Q: What does r²SCAN with a full core hole give for an O atom (neighbours Ga at 1.95 Å (which has 5 O), Zn at 1.98 Å (4 O), Zn at 2.10 Å (5 O), In at 2.37 Å (6 O)) in InGaZnO4 (amorphous, quench rate = 270 K/ps) (defect-free, quenched sample 4, 1 eV broadening, energy scale calibrated to ZnO's measured peak) (remark: such values missed their lab check; a learned potential made the glass)?
A: The onset energy of the oxygen K-edge NEXAFS spectrum at the 0.25 Mb level is 532.12 eV, the spectral centroid E_c of the oxygen K-edge absorption in the range 528 to 548 eV is 538.15 eV, the oxygen K-edge absorption peak energy (1st of 3 peaks) is 533.6 eV, the hν at the 2nd of 3 O K-edge absorption maxima is 536.7 eV and the E_peak (O K-edge absorption, peak 3 of 3) is 540.5 eV.